## NiMnN2 (I-42d)
DFT (PBEsol) results
formation energy: -0.19 eV/atom

## YFeRu (Imma)
r2SCAN meta-GGA results
formation energy: -0.21 eV/atom

## Si2Sb3 (C2/c)
r²SCAN+rVV10 results
formation energy: 0.05 eV/atom

## SrNb2O5 (P4/mmm)
r2SCAN meta-GGA results
formation energy: -2.98 eV/atom

## Cu3RuO4 (Cmmm)
r2SCAN meta-GGA results
formation energy: -0.70 eV/atom

## SrCoMnN2 (R3)
r2SCAN meta-GGA results
formation energy: -0.61 eV/atom

## strontium fluoroiodide (P4/nmm)
r²SCAN+rVV10 results
formation energy: -3.17 eV/atom

## RhTaMoO7 (P-1)
r²SCAN+rVV10 results
formation energy: -2.16 eV/atom